bare Ir(111), surface Ir atom (bonded to 9 Ir, and to Cl of the adsorbate; level with the adsorbate-free surface's top heavy atom; one of 3 alike) beside adsorbed atomic Cl, coverage 0.98 per nm²
functional: PBEsol ΔSCF on r²SCAN+rVV10 geometries
E<sub>B</sub>(Ir 4f7/2) (E<sub>F</sub> = 0, calibrated to one experimental line): 60.47 eV
ΔBE(Ir 4f7/2) vs. the substrate peak: -0.34 eV